Simulation summary

* vacancy-compensated N-doped HfO2 in the antipolar Pbca phase (anion sites 3.12% N, O sites 1.56% vacant), clamped to the polar phase's (001) plane at -2% biaxial strain, in its own lowest orientation, Hf32O61N2 cell: LDA (remark: not checked against measurements) min(apc, bpc, cpc) 4.880 Å, intermediate pseudo-cubic cell parameter 5.075 Å, long-axis lattice parameter of the pseudocubic cell 5.187 Å
* hexagonal germanium(IV) oxide, Pt substitutional on Ge (PtGe): r2SCAN (remark: this charge state isn't settled) nearest-neighbour Pt–O distance, charge state +2 1.87 Å, off-centre displacement of the Pt atom at charge +2 1.12 Å, nearest-neighbour Pt–O distance, charge state +1 1.86 Å, off-centre displacement of the Pt atom at charge +1 0.28 Å
* a-InGaZnO4 cooled at a rate of 3 × 10¹² K/s, O atom (neighbours Ga at 1.78 Å (which has 4 O), Zn at 1.98 Å (4 O), In at 2.08 Å (6 O); 3.25 Å from the defect) at an O vacancy with one H 3.4 Å away (charge -1; as H on metal; the missing O was bonded to 2 Ga and 2 Zn; the metals nearest to the vacant site are Zn at 1.3 Å, Zn at 1.6 Å, Ga at 2.3 Å, In at 2.8 Å and Ga at 3.2 Å): r2SCAN ΔSCF (remark: not checked against measurements; a learned potential made the glass; it may ionize in a larger cell; metals trap two of the electrons, and in HSE06 such forms are almost never as stable as charge +1; without the cell's charged background, about 0.2 eV higher per unit of positive charge) O 1s XPS binding energy shift vs. the mean over O atoms in the defect-free film -0.52 eV
* wurtzite gallium mononitride (P63mc, #186), W substitutional on Ga (WGa), charge +1, 2 unpaired electrons, no free-carrier scattering, 1e20 defects/cm³, averaged over directions: HSE06 (partly with r2SCAN force constants) + T-matrix and Boltzmann transport (remark: the same calculation in r2SCAN missed its lab check on dopants that give free carriers; the defect's scattering is probably a little low; leaves out scattering by the defect's spin or reorientation; from a small supercell, whose images affect the defect strongly) kL (T = 200 K) 131 W/(m·K), kL (T = 400 K) 78.3 W/(m·K), kL (T = 600 K) 58.0 W/(m·K)
* the second intermediate in the aqueous cleavage of the Ge-Ge bond of Ge(OH)2F-GeH3 (a cluster model of germanium) by HF, 3 further explicit waters, etchant at 1 mol/L, associative path; at this point: with the bond broken and a new group on the center: ωB97M-V/SMD//B3LYP-D4 central Ge atomic charge (IAO) 1.91 e, net atomic charge of the leaving Ge from IAO population analysis -0.30 e
* Ca/Sn co-substituted wurtzite AlN with cation-site fractions of 12.5% Ca and 12.5% Sn, stress-free, one quasi-random Al36Ca6Sn6N48 cell, uniform polarization reversal through the layered hexagonal structure: r2SCAN+rVV10 mean distance moved by the anions relative to the cations 1.192 Å, effective charge per anion over the polarization reversal path -3.00 e
* the reaction HCOOH* → HCOO* + H* on Ru(0001) precovered with 5.9 Cl per nm², 1.02 nm² cell: optB88-vdW//rev-vdW-DF2 (remark: not checked against measurements) energy of reaction with all species adsorbed separately -0.65 eV
* H2 on the bare (110) surface of rutile SnO2, coverage 0.78 per nm², intact: ωB97M-V//r2SCAN+rVV10 (remark: depends on the slab's thickness; at best metastable, as a reacted form is lower in r2SCAN+rVV10) adsorption energy E_ads (negative = exothermic) -0.26 eV
* amorphous In-Ga-Zn-O (In:Ga:Zn = 1:1:4), Zn atom (bonded to 4 O; to 5 O without the defect; 2.41 Å from the defect) at interstitial H (charge +1; as a hydroxyl; nearest metals Zn at 2.4 Å, Zn at 2.5 Å, Zn at 2.5 Å, Zn at 2.7 Å and In at 3.2 Å): r2SCAN (remark: such values missed their lab check; a learned potential made the glass) QCC C_Q for Zn-67 -21.0 MHz, ηQ 0.57
* orthorhombic titanium disilicide (TiSi2) (Cmcm, #63), Fe diffusing by the vacancy mechanism, on Ti's site, paired with a vacancy of Ti, axes a < c < b: r2SCAN Bader charge on Fe in the most stable configuration 0.25 e, Fe magnetic moment in the lowest-energy configuration 2.32 Bohr magnetons, relaxation volume in the lowest-energy state -8.0 Å3, nearest iron-silicon separation in the lowest-energy state 2.49 Å
* NbF5* → NbF4* + F* on Cl-precovered, Si-terminated NbSi2(10-12) (7.8 Cl/nm²), 1.53 nm² cell: rev-vdW-DF2 (remark: this method missed its lab check on clean surfaces' barriers; the layer has a lower arrangement that the search missed; the surface itself rearranges; counts from the reactant's rearranged layer; it binds differently on the clean surface) transition-state destabilisation relative to the clean surface, both energies referenced to the gas (positive = less stable) 0.69 eV
* β-gallium sesquioxide, Be substitutional on Ga adjacent to a Li interstitial defect (Be_{Ga}–Li_{i}), in its lowest form at each charge: HSEsol (remark: the supercell may bias an open shell's anisotropy; not checked against measurements) sensitivity of the defect formation energy to biaxial tensile strain in the (001) plane, charge state +1, electron chemical potential at the VBM 27 meV/%, strain derivative of the defect formation energy under uniaxial tension along [100], charge state +1, Fermi level at the VBM -70 meV/%
* thermal ALD of ScSi on Sc/Si-terminated ScSi(010) (axes c < a < b) from Sc(MeCp)3, then Si3H8, doses: 10 Pa for 2 s then 100 Pa for 10 s, with 5 s purges: a mean-field microkinetic model on rev-vdW-DF2 (worse than guessing on published processes) (remark: this model missed its lab check; the model has no silicide that is richer in Si; growth from the precursor alone may be false; the precursor already loosens a ligand as it lands; the model has no sink for the precursor's carbon, so any that stays limits growth; no growth of ScSi, with solid C favoured; that may be false, as this functional puts deposition too far uphill) net growth per cycle (GPC) of Sc at 400 °C 0.00 atoms/nm²
* polar orthorhombic hafnium(IV) oxide (Pca21, #29), Y substitutional on Hf adjacent to a H interstitial defect (Y_{Hf}–H_{i}), charge +1, spin 1/2, about C1 symmetry, nucleus: O with 2 Hf at 2.10 to 2.15 Å, 1 O at 2.36 Å and 1 Y at 2.39 Å, with the most spin: r2SCAN on HSE06 geometries (remark: the electron may be partly the host's own; in a test radical the isotropic part was over 25% off the all-electron value) ¹⁷O hyperfine coupling (Axx + Ayy + Azz)/3 -76.0 MHz, ¹⁷O dipolar hyperfine coupling T (A∥ = a_iso + 2T) -86.5 MHz
* O interstitial near the amorphous ZrO2/amorphous Al2O3 interface, 0.9 Å into the amorphous Al2O3 from interface 1, bonded to 2 Al + 1 Zr at charge +2, bonded to 3 Al at charge -2: HISS (remark: one site in one model; shallow levels aren't counted; the defect moves or rebonds away from this site; its depth differs with its charge) q(EF = E_VBM), a-ZrO2 2 e, defect charge state with the Fermi level at the conduction band edge of amorphous ZrO2 -2 e
* amorphous In-Ga-Zn oxide (In:Ga:Zn = 5:1:3), interstitial H (charge +1): r2SCAN (remark: not checked against measurements; a learned potential made the glass; with the core hole its sign may differ; some sites aren't minima in HSE06; some sites include a lasting rearrangement of the glass) 1σ scatter in the initial-state O 1s XPS binding-energy shift among 25 sites, each averaged over the O within 4 Å of the defect other than hydroxyl O, relative to the same atoms without it 0.07 eV
* rhombohedral dibismuth tritelluride, Fe substitutional on Bi (FeBi), in the growth that favours it most, with chemical potentials relative to the elements of -0.1 eV for Fe and -0.52 eV for Bi: r2SCAN+rVV10 with HSE06 band edges (remark: the defect may not keep this charge in a larger cell; not checked against measurements) formation energy at the VBM for charge state +3 1.40 eV, formation energy at the VBM for charge state +2 1.20 eV
* β-Si3N4(0001) with 6.0 NH2 and 6.0 NH per nm², C atom (in a molecule with no bond to the surface; bonded to 2 H, N and C; C-N 1.46 Å, C-C 1.53 Å; one of 5 alike) of intact adsorbed Ta(NtBu)(NEt2)3, coverage 0.67 per nm²: r2SCAN+rVV10 shortest C–H bond length 1.09 Å, longest C–H bond length 1.10 Å, perpendicular height above the outermost heavy atom of the adsorbate-free substrate 7.1 Å
* amorphous In-Ga-Zn-O (In:Ga:Zn = 1:4:1), O atom (of a hydroxyl; neighbours Ga at 1.85 Å (which has 5 O), Zn at 1.94 Å (4 O); H at 0.989 Å; 0.99 Å from the defect) at an O vacancy holding two H (charge +2; as one H on metal and a hydroxyl; the missing O was bonded to 3 Ga and 1 Zn; nearest metals Ga at 1.8 Å, Ga at 2.0 Å, Ga at 2.4 Å, Zn at 2.7 Å and Ga at 3.5 Å): r2SCAN (remark: not checked against measurements; a learned potential made the glass; without the cell's charged background, about 0.2 eV higher per unit of positive charge; with the core hole its sign may differ) initial-state O 1s core-level binding energy shift relative to the O average in the defect-free film 0.14 eV, O 1s binding energy shift without final-state effects, relative to the same atom in the absence of the defect 0.98 eV
* CuCl (110), reaction Cu(HCOO)* → Cu vacancy + Cu(HCOO)(g) at a top Cu atom (originally bonded to 3 Cl), 1.60 nm² cell: rev-vdW-DF2//r2SCAN+rVV10 (remark: not checked against measurements; the whole slab distorted, so it may not be the real surface) desorption energy (E_des) of the etch product 2.54 eV
* hydrogenated amorphous Si network (H12Si108) in which 10% of the atoms are H, reaction Si-Si + CH3OH → Si-OCH3 + H-Si of one molecule with one Si-Si bond, at one 2.29 Å bond picked as typical, with the attacked Si bonded to 2 H and 2 Si, and the leaving Si to 4 Si at angles of 101°, 103° and 132° to the bond: r2SCAN+rVV10 (remark: barely checked against measurements; a learned potential made the glass; other bonds change too; some cells of the glass have a lower form; probably about 0.2 eV too low, to judge by coupled cluster on molecules; the highest of 2 saddles; the attacked bond doesn't fully break; a higher saddle may lie on the way) energy of the transition state with respect to the separated reactants (free molecule and glass) 2.63 eV
* the gas-phase dissociative ionization e⁻ + WCl5(py) → WCl5⁺ + pyridine + 2 e⁻, py: pyridine: ωB97M-V//ωB97X-D3(BJ) (remark: not checked against measurements) thermodynamic threshold energy at 0 K 10.13 eV
* clean Ta(110), ordered monolayer of the phosphonic acid C10H6F17O3P (R-PO(OH)2 → RPO3* + H2, R = 1H,1H,2H,2H-perfluorodecyl): BEEF-vdW on rev-vdW-DF2 geometries (remark: this kind of calculation missed its lab check) coverage Γ of lowest E per molecule (tested at 2.61, 3.26 and 3.72) 3.26 molecules/nm²
* hexagonal lanthanum sesquioxide, vanadium substitutional on La, net spin 0 μB at charge +2 and 1 μB at charge +1: r2SCAN + one-dimensional multiphonon theory with HSE06 coupling (remark: from an extrapolated curve; other routes probably dominate; depends on where the coupling is taken; such values missed their lab check badly, and real capture can be far faster) electron capture cross section by direct multiphonon emission at room temperature for the defect in charge state +2 2e-15 cm²